| compound | symmetry | theory | CIELAB lightness L* | a* (CIELAB colour) | CIE b* | chroma (C*_ab) |
|---|---|---|---|---|---|---|
| NbRu2Zn | P4/mmm | DFT (r2SCAN) | 80 | -1 | -1 | 2 |
| Pd12ZrMg3 | P4/mmm | DFT (r2SCAN) | 82 | -3 | 0.00 | 3 |
| PtNbTiHf | P4mm | DFT (r2SCAN) | 82 | 0.00 | 9 | 9 |
| Ba3Pd2Ga4 | P-6m2 | DFT (r2SCAN) | 75 | 2 | 12 | 12 |
| ReMgPb2O6 | Fm-3m | DFT (r2SCAN) | 53 | 0.00 | -10 | 10 |
| Ag6SiO4(SeO4) | I41/amd | DFT (r2SCAN) | 51 | -4 | 1 | 4 |
| SnLu3C | Pm-3m | DFT (r2SCAN) | 73 | -3 | 5 | 6 |
| In5La4Ba | P4/mmm | DFT (r2SCAN) | 83 | -4 | 4 | 5 |